formula  space group  case  theory  bulk modulus B0 [GPa]
RbNi₂AlO₆  No. 162  -  r2SCAN+rVV10  76
PrOs₃B₂  No. 191  -  GGA-PBE  248
HoAu₄  No. 87  -  GGA-PBE  117
Ti₃SnV₂S₄  No. 187  without spin polarization  GGA-PBE  135